First-principles data

Task: estimate the RPBE on r2SCAN+rVV10 geometries result for the Pt(111)/wz-Al₀.₆₇Sc₀.₃₃N(0001)/Pt(111) heterostructure under short-circuit conditions (8 cation planes thick, ordered alloy with zigzag chains of the rarer cation, fcc Pt strained to fit the film, abrupt single-domain model, polarized from bottom to top, with one added H atom in the layer of cation plane 3 from the bottom, one per 55 Å², neutral cell) (remark: not checked against measurements).
Answer: uncorrected formation energy of the extra H referenced to H₂ at 0 K 0.56 eV

Q: What does r2SCAN give for an O atom (neighbours Zn at 1.91 Å (which has 3 O), In at 2.23 Å (6 O), In at 2.24 Å (6 O); 2.44 Å from the defect) at an O vacancy with one H 3.3 Å away (charge 0; as H on metal; the missing O was bonded to 1 In, 1 Ga and 1 Zn; the metals nearest to the vacant site are In at 1.7 Å, Zn at 2.1 Å, In at 2.2 Å, Ga at 3.4 Å and In at 3.5 Å) in amorphous multicomponent oxide with In, Ga and Zn cations in a mole ratio of 2:1:2 (remark: not checked against measurements; a learned potential made the glass; this form is never the stable one in HSE06)?
A: The ¹⁷O isotropic hyperfine coupling constant is -27.1 MHz, the ¹⁷O hyperfine principal value (smallest in magnitude) is -17.7 MHz, the intermediate-magnitude ¹⁷O A-tensor principal component is -17.8 MHz and the largest-magnitude principal value of the ¹⁷O hyperfine tensor is -45.8 MHz.

Q: What does rev-vdW-DF2 give for the reaction Ni(iPr-amd)2(g) + SiH2Cl2(g) → NiSi(s) + 2 CH3CH(CH3)NCHCH3(g) + 2 CH3CN(g) + C2H2(g) + 2 H2(g) + 2 HCl(g) (iPr-amd: N,N'-diisopropylacetamidinate) (remark: this method missed its lab check, putting depositions too far uphill)?
A: The electronic energy of reaction is 5.75 eV, the ΔrG at 200 °C, pi = 1 bar for every gas is -0.30 eV, the ΔrG at 300 °C, pi = 1 bar for every gas is -1.37 eV and the ΔrG at 400 °C, pi = 1 bar for every gas is -2.45 eV.

Q: What does ωB97M-V/SMD//B3LYP-D4 give for the aqueous oxidation of the Si-C bond of SiF3-CH2SiH3 (a cluster model of SiC or SiCO) by peracetic acid (3 further explicit waters, etchant at 1 mol/L, multistep oxidation) (remark: this method missed its lab check; probably too high, as this functional overestimates saddles with a long O-O bond)?
A: The in vacuo electronic energy contribution to the free energy of activation at 25 °C is 157.9 kJ/mol, the implicit solvation contribution to the free energy barrier at 25 °C is -95.6 kJ/mol, the zero-point correction to the Gibbs free energy barrier at 25 °C is 4.0 kJ/mol, the thermal enthalpy contribution to the Gibbs free energy of activation at 25 °C is -4.5 kJ/mol and the activation entropy term −TΔS‡ at 25 °C is 65.7 kJ/mol.